r2SCAN predicts that Al migration by the interstitial mechanism in α-quartz GeO2 (space group P3121) (path: the lowest for long-range travel along one line, charge +3) (remark: a rival form or path lies close; not checked against measurements) has a lowest principal component of the activation elastic dipole tensor, transition state minus the orientation average of the ground state (positive if the crystal expands) of -4.4 eV, a ΔP<sub>2</sub> (ΔP<sub>1</sub> ≤ ΔP<sub>2</sub> ≤ ΔP<sub>3</sub>), principal values of the saddle-point elastic dipole minus the orientation-averaged ground-state dipole, positive = expansive of 0.5 eV and a maximum eigenvalue of the elastic dipole difference P<sub>saddle</sub> − ⟨P<sub>gs</sub>⟩, with ⟨ ⟩ the average over orientations (positive = expansive) of 1.4 eV. harmonic transition-state theory on r2SCAN+rVV10//rev-vdW-DF2 predicts that the reaction NiCp(NO)* → Ni(Cp)* + NO* on Ni-terminated δ-Ni2Si(100) (axes b < a < c) precovered with 13.4 Si per nm² (supercell area of 1.05 nm²) (remark: the same calculation in rev-vdW-DF2 missed its lab check on clean surfaces' barriers; may be too fast, as any rise to the separated fragments isn't counted) has a log10 of the fraction of gas-phase collisions with the surface that lead to reaction at 300 °C of 0.0. ωB97M-V with measured sublimation enthalpies and rev-vdW-DF2's formation energy of the solid predicts that the reaction Ru(EtCp)2(g) + Al(C2H5)3(g) → RuAl(s) + 11/6 EtCpH(g) + 7/2 C2H4(g) + 1/6 CH4(g) (EtCpH: 1-ethylcyclopentadiene) (remark: this method missed its lab check) has an enthalpy change of the reaction at 298 K of 1.48 eV. HSE06 ΔSCF on r2SCAN+rVV10 geometries gives an O atom (in CHO2; bonded to C, and to Zn of the surface) of reacted HCOOH (split into CHO2 (on Zn) and H (on O)) on hydroxylated wurtzite ZnO(10-10), with 3.0 terminal OH, 3.0 bridging OH and 3.0 H2O per nm² (coverage 0.75 per nm²) (remark: not checked against measurements; other products may be lower) a ΔBE(O 1s) vs. O bonded to C in HCOOH(g) of -2.34 eV. r2SCAN+rVV10 predicts that Ho-doped tetragonal (P42/nmc) Hf<sub>0.5</sub>Zr<sub>0.5</sub>O<sub>2</sub> with Ho on 18.8% of cation sites and compensating vacancies on 4.69% of O sites (zero stress, one Hf<sub>13</sub>Zr<sub>13</sub>Ho<sub>6</sub>O<sub>61</sub> special quasirandom structure (SQS)) (remark: the tetragonal cell is distorted, and is tetragonal only on average; nearer to cubic than to tetragonal) has an effective coordination number around O of 3.5 and a mean bond length at O sites of 2.169 Å. harmonic transition-state theory on RPBE//rev-vdW-DF2 gives RhCl(PF₃)₂* dissociation into RhCl(PF₃)* and PF₃* on Al-precovered Rh(211) (5.6 Al/nm²) (surface cell area 1.78 nm²) (remark: an adsorbed state may be short-lived; it may split as it lands; may be too fast, as any rise to the separated fragments isn't counted) a log10 of the forward rate constant in s⁻¹ at 200 °C of 7.4, a log10 of the forward rate constant in s⁻¹ at 300 °C of 8.3 and a log10 of the forward rate constant in s⁻¹ at 400 °C of 9.0. HSE06 gives a Cl interstitial defect (Cl<sub>i</sub>) in c-boron arsenide (defect charge of +1) (remark: from a small supercell, whose images affect the defect strongly; rough, as an atom is too loosely held to be harmonic) an on-site force constant of Cl along the softest direction of 2.6 eV/Å², an intermediate principal value of the onsite force-constant tensor Φ<sub>ii</sub> of the chlorine atom of 15.0 eV/Å² and a Cl self-force constant along the stiffest principal axis of 41.7 eV/Å². HSE06 predicts that Ti on Hf's site next to Zr on Hf's site in monoclinic HfO2 (space group P21/c) (charge -1, spin 1/2, about C1 symmetry, nucleus: Ti with 7 O at 2.03 to 2.32 Å, part of the defect and with the most spin) (remark: transition-metal guests' couplings missed their lab check; much of the isotropic part may be the PAW potential's error; the orbital term is left out, and may be large) has a principal value of A(⁴⁷Ti) with the smallest magnitude of 15.8 MHz, a ⁴⁷Ti principal hyperfine coupling constant (intermediate in magnitude) of 37.1 MHz, a ⁴⁷Ti hyperfine matrix eigenvalue with the largest absolute value of 77.6 MHz and an a<sub>iso</sub>^core(⁴⁷Ti) of 61.5 MHz. optB88-vdW on rev-vdW-DF2 geometries predicts that an ordered monolayer of the sulfonic acid C12H26O3S (R-SO3H → RSO3* + H*, R = dodecyl, H* on a surface anion) on bare (001)-oriented monoclinic ZrO<sub>2</sub> surface (molecules packed at 3.73 per nm², 1 to a cell) (remark: this kind of calculation missed its lab check; such changes were mostly too negative; the surface may rebuild to a lower form) has a work function change upon coating (vacuum level shift, no band bending) of -0.97 eV. PBEsol + Landauer transport gives Cl at the Σ7 (0001) twist grain boundary in hcp Ru (substituting for Ru, 0.75 solute atoms per nm²) (remark: the same calculation in r2SCAN missed its lab check on pure metals' clean boundaries; may not be converged) a Δγ<sub>GB</sub> (specific resistance change from the clean GB) of -0.022 fΩ m², a RA product of 0.603 fΩ m², an average electron reflection coefficient of 50.3 % and a Landauer conductance per unit cross-sectional area of 0.8336 ×10¹⁵ S/m². LDA gives a bilayer of BiTeI (Te-Bi-I from the bottom) on BiTeI (I-Bi-Te from the bottom) in AcB CbA stacking (stacking listed bottom to top, anions in uppercase) (remark: not checked against measurements) a perpendicular distance between facing atomic planes of neighbouring layers of 3.047 Å, a rigid-layer shear (C) mode frequency of 11.4 cm^-1 and a rigid-layer compressional mode frequency of 25.0 cm^-1. binary-encounter-Bethe (BEB) theory on G0W0 levels//ωB97X-D3(BJ) gives gaseous BH(NH2) (name: amidohydridoboron) (remark: not checked against measurements) an incident electron energy at maximum ionization cross section of 70 eV.